Compound & Symmetry & Theory & Result \\
\hline
C18H18N4O6 & P1 & r2SCAN+rVV10 & m*h,a 0.91 mₑ; hole effective mass perpendicular to the ac plane 42 mₑ \\
RuPrBa2O6 & C2/m & r²SCAN & mh* normal to the bc plane 2.5 mₑ; effective mass of holes in the c direction 5.1 mₑ; effective mass of holes in the b direction 5.1 mₑ \\
Rb3CmV2O8 & P-3m1 & r²SCAN & effective mass of holes in the a–b plane 6.7 mₑ \\
ZnBa2AsN & P21/m & r2SCAN+rVV10 & effective mass of holes in the b direction 0.13 mₑ; effective mass of holes in the c direction 0.94 mₑ \\
OsY4Br4 & C2/c & r2SCAN+rVV10 & effective mass of holes in the c direction 0.78 mₑ; m*h,a 46 mₑ; effective mass of holes in the b direction 47 mₑ \\
RhGaSe3 & Pnma & r2SCAN+rVV10 & effective mass of holes in the b direction 1.1 mₑ; m*h,a 1.9 mₑ; effective mass of holes in the c direction 3.0 mₑ \\
Au2Cu2Se7 & P-1 & r2SCAN+rVV10 & hole effective mass at 10° from [101] 0.47 mₑ; hole effective mass at 19° from [110] 1.1 mₑ; hole effective mass at 18° from [1−1−1] 2.6 mₑ \\
V2NaO4 & Pmmn & r2SCAN+U & effective mass of holes in the c direction 0.80 mₑ; m*h,a 2.9 mₑ; effective mass of holes in the b direction 6.0 mₑ \\